* tetragonal NbMnNi2 (P4/mmm, No. 123): DFT-r2SCAN electric field gradient (EFG) Vzz at niobium nuclei -0.13 ×10²¹ V/m², (Vxx − Vyy)/Vzz at the Nb site 0.00, Nb quadrupolar coupling constant CQ (absolute value) 0.988 MHz, highest pure quadrupole resonance frequency of niobium 0.165 MHz, electric field gradient (EFG) Vzz at manganese nuclei 0.33 ×10²¹ V/m², (Vxx − Vyy)/Vzz at the Mn site 0.00
* V2TeSe3 (Pm): r2SCAN+rVV10 V-site μ_spin magnitude (incl. SOC) 1.36 μB, total spin moment (SOC included) 2.52 μB per formula unit
* Ruddlesden–Popper potassium tetrafluoronickelate: r2SCAN+U average QTAIM charge of K 0.89 e, average QTAIM charge of Ni 1.48 e, average QTAIM charge of F -0.81 e
* hexagonal Sr3FeN3 (P63/m, No. 176): DFT-r2SCAN electric field gradient (EFG) Vzz at nitrogen nuclei -0.97 ×10²¹ V/m², (Vxx − Vyy)/Vzz at the N site 0.92, N quadrupolar coupling constant CQ (absolute value) 0.482 MHz, highest pure quadrupole resonance frequency of nitrogen 0.472 MHz
* rhombohedral RbTe3O6F (R-3, No. 148): DFT-r2SCAN V/N 17 Å3/atom
* hexagonal RbKNaBi (P63mc, No. 186): r2SCAN+rVV10 average QTAIM atomic volume of Rb 34.5 Å^3, average QTAIM atomic volume of K 27.2 Å^3, average QTAIM atomic volume of Na 14.8 Å^3, average QTAIM atomic volume of Bi 85.4 Å^3
* monoclinic Cs3Sc2US6 (C2/m, No. 12): r2SCAN+rVV10 U-site μ_spin magnitude (incl. SOC) 2.30 μB, total spin moment (SOC included) 2.87 μB per formula unit
* tetragonal Mn2CoZnN (P4/mmm, No. 123): DFT-r2SCAN N(EF) 0.34 per eV per atom